Calculated properties

At the r²SCAN+rVV10 level, C24H20BrNO3 [P1] shows a quadrupole coupling size (Br) of 544 MHz and a highest NQR line (Br) of 273 MHz.
According to r²SCAN+rVV10, antiperovskite rubidium auride oxide has an energy above hull of 35 meV/atom, a cohesive energy of 2.57 eV/atom, a density of 4.81 g/cm³ and a formation energy with spin-orbit coupling of -0.716 eV/atom.
At the r²SCAN level, Sr3Pt2Au2Ge4 [Immm] shows a states at Fermi level with spin-orbit coupling of 0.46 per eV per atom.
At the r²SCAN+rVV10 level, Tl3PuCl6 [P21/c] shows a volume of 31.3 Å³/atom.